Calculated properties

Q: What does DFT-r2SCAN give for La2ZnNiO6 (0001) (R-3, no. 148) (spin polarization neglected)?
A: The specific surface energy is 1.5 J m-2.

Task: estimate the r2SCAN+U result for the (110) surface of Y3Fe2Ga3O12 (Ia-3d).
Answer: specific surface energy 2.1 J m-2

Q: What does r2SCAN+rVV10 give for YCu (211) (Pm-3m, no. 221)?
A: The specific surface energy is 1.4 J m-2.

Task: estimate the DFT-r2SCAN result for the (01-18) surface of Hf3ZrN4 (R-3m).
Answer: specific surface energy 1.6 J m-2